Computed values

| compound | system | functional | remark | fraction of the conduction band edge state on bromine [%] | exchange splitting of the conduction band minimum (minority minus majority spin) [eV] |
|---|---|---|---|---|---|
| 2H-MoTe2 (P63/mmc) with Br on 2.08% of the Te sites (5.4×10²⁰ cm⁻³) | bulk layered crystal, periodic array of neutral dopants, at the undoped r2SCAN+rVV10 lattice, site symmetry m, no spin-orbit coupling | TASK on r²SCAN+rVV10 geometries | not checked against measurements; another form is close in energy, and other methods may prefer it | 1.1 | 0.040 |